| compound | space group | theory | result | measured |
|---|---|---|---|---|
| Tl4HSCl3 | R3m, No. 160 | r²SCAN+rVV10 | theoretical density 6.75 g cm⁻³; formation energy ΔEcp relative to the most competing phases 29 meV/atom; cohesive energy per atom 2.97 eV/atom | - |
| BaSrSnSeS3 | Ama2, No. 40 | r²SCAN+rVV10 | theoretical density 4.16 g cm⁻³; cohesive energy per atom 4.44 eV/atom | - |
| KAuF6 | R-3, No. 148 | DFT (r2SCAN) | theoretical density 4.98 g cm⁻³; formation energy ΔEcp relative to the most competing phases -124 meV/atom; cohesive energy per atom 2.89 eV/atom | - |
| NbOI2 | C2, No. 5 | r²SCAN+rVV10 | theoretical density 5.55 g cm⁻³; formation energy ΔEcp relative to the most competing phases -34 meV/atom; cohesive energy per atom 4.60 eV/atom | - |
| Li2GeF6 | P321, No. 150 | DFT (r2SCAN) | theoretical density 3.60 g cm⁻³; formation energy ΔEcp relative to the most competing phases -68 meV/atom; cohesive energy per atom 4.33 eV/atom | - |
| Li3WO3N | R3m, No. 160 | DFT (r2SCAN) | theoretical density 4.85 g cm⁻³; formation energy ΔEcp relative to the most competing phases 34 meV/atom; cohesive energy per atom 5.21 eV/atom | - |
| AlTh2TaO8 | P2, No. 3 | DFT (r2SCAN) | theoretical density 8.64 g cm⁻³; formation energy ΔEcp relative to the most competing phases 67 meV/atom; cohesive energy per atom 7.48 eV/atom | - |
| K2AgAuTe2 | P2/m, No. 10 | r²SCAN+rVV10 | theoretical density 5.32 g cm⁻³; formation energy ΔEcp relative to the most competing phases 43 meV/atom; cohesive energy per atom 3.00 eV/atom | - |
| Mg3Pt | I4/mcm, No. 140 | DFT (r2SCAN) | theoretical density 6.21 g cm⁻³; cohesive energy per atom 3.21 eV/atom; DOS at EF 0.314 per eV per atom | - |
| CsOsO3N | C2/m, No. 12 | DFT (r2SCAN) | theoretical density 5.13 g cm⁻³; formation energy ΔEcp relative to the most competing phases 107 meV/atom; cohesive energy per atom 4.76 eV/atom | - |
| Mg2RhPdSb2 | P-4m2, No. 115 | DFT (r2SCAN) | theoretical density 6.81 g cm⁻³; formation energy ΔEcp relative to the most competing phases 14 meV/atom; cohesive energy per atom 3.63 eV/atom; DOS at EF 0.49 per eV per atom | - |
| fcc LuH3 | - | DFT (r2SCAN) | theoretical density 9.55 g cm⁻³; formation energy ΔEcp relative to the most competing phases 117 meV/atom; cohesive energy per atom 3.40 eV/atom; DOS at EF 0.07 per eV per atom | LuH3 (hexagonal, P-3c1): density 8.36 g/cm³ |